Within DFT (r2SCAN), Ga1 Zn11 Zr1 (space group C2/m) is found to have an atomic volume of 15 Å³ per atom.